Computed values

r2SCAN+rVV10 gives a slab model of the antipolar orthorhombic Pbca ZrO₂ (001) surface (free-standing, 6 cation layers) (indexed in a 10.1 × 5.3 × 5.1 Å basis, double-sided replacement of oxygen with NH, 2 per side per 53 Å² cell) (remark: not checked against measurements) an effective coordination number in cation layer 1 (counted from the surface, mean of both faces) of 5.0, an effective coordination number in cation layer 2 (counted from the surface, mean of both faces) of 6.7 and an effective coordination number in cation layer 3 (counted from the surface, mean of both faces) of 6.8.
DD-r2SCAN + one-dimensional multiphonon theory with HSE06 coupling gives the C_Si–Feᵢ center in c-elemental silicon (total magnetic moment 3 μB for q = +1 and 2 μB for q = 0, metastable configuration at q = +1) (remark: the pair isn't bound at some charges; from an extrapolated curve; other routes probably dominate; such values missed their lab check badly, and real capture can be far faster) a direct multiphonon capture cross-section at 300 K (electron capture at charge +1) of 4.6e-22 cm².
PBEsol on r2SCAN geometries gives vacancy-mediated migration of iridium in titanium disilicide (TiSi₂) in Cmcm (Ti-site substitution plus Ti vacancy, a < c < b cell convention, element-rich limits at the elemental phases or spontaneous vacancy onset, ignoring other compounds) (remark: the same calculation in r2SCAN missed its lab check; diffusion in real samples may be far faster) an activation energy of diffusion with equilibrium vacancies (Ti-rich) of 6.94 eV and an activation energy of diffusion with equilibrium vacancies (Si-rich) of 4.92 eV.
optB86b-vdW on r2SCAN geometries gives the Li_Zr defect in zirconium(IV) carbide (ZrC) in Fm-3m (remark: not checked against measurements) a solution energy (against bulk Li and bulk Zr) of 6.13 eV.